Calculated properties

Compound  Space group  Functional  Effective mass of electrons [mₑ]
C5H11N  P21/c, no. 14  r2SCAN+rVV10  1.70
CdCaK2P2  Ibam, no. 72  r2SCAN+rVV10  0.27
W3CrLi4O12  P1, no. 1  r2SCAN+U  1.90
Li5AuO4  C2/m  DFT (r2SCAN)  1.20
Sr3LaFe2O8  Amm2  r2SCAN+U  0.33
Mo2O13P3  P-1, no. 2  r2SCAN+U  6.80
RbNbO9S2  Pnma, no. 62  DFT (r2SCAN)  1.80
Al6C3N2  R-3m, no. 166  HSE06+SOC  0.44